At the r²SCAN+rVV10 level, CdBeTe2 (space group Pna21) shows a √⟨u²⟩ per Cartesian component for Cd at 298 K of 0.128 angstrom, a √⟨u²⟩ per Cartesian component for Be at 298 K of 0.114 angstrom and a √⟨u²⟩ per Cartesian component for Te at 298 K of 0.103 angstrom.
According to r2SCAN meta-GGA, LaEr3S6 (space group P21/m) (600 K) has an a-axis phonon thermal conductivity κ_ph of 1.4 W/m-K, a phonon thermal conductivity along b of 2.2 W/m-K and a lattice thermal conductivity along the c axis of 1.8 W/m-K.
At the r²SCAN+U level, Sr2FeAlO6 (space group P4/mmm) shows a phonon band center of 319 cm⁻¹, a Debye temperature θ_D from the average phonon frequency of 612 K, a width of the widest forbidden frequency range between phonon bands of 0 cm⁻¹, a ZPE of 59.4 meV/atom and a specific heat capacity at constant volume c_V (T = 298 K) of 0.569 J/g·K.
According to r²SCAN and r²SCAN+rVV10, Sr4OI6 (space group P63mc) has a highest polar longitudinal optical phonon frequency of 369 cm⁻¹.
According to HSE06 + spin-orbit coupling, electrons in Ca2N2F (space group C2/c) has a S (600 K, doping 1e+18 cm⁻³) of 1 uV/K, a S (600 K, doping 1e+19 cm⁻³) of 1 uV/K, a S (600 K, doping 1e+20 cm⁻³) of 1 uV/K and a S (600 K, doping 1e+21 cm⁻³) of 2 uV/K.
At the r2SCAN meta-GGA level, MgCdSi2As4 (space group I-4) (remark: without LO-TO splitting) shows a highest Γ-point phonon frequency of 390 cm⁻¹.
At the r2SCAN meta-GGA level, Sb6O7(SO4)2 (space group Ccc2) shows a hull distance of 0.0 meV/atom, an energy of cohesion of 4.21 eV/atom, a density of 5.04 g/cm^3 and a formation enthalpy with spin-orbit coupling of -1.424 eV/atom.
According to r²SCAN+U and HSE06, SnV2O6 (space group P-31m) has an ε(0) of 24.9.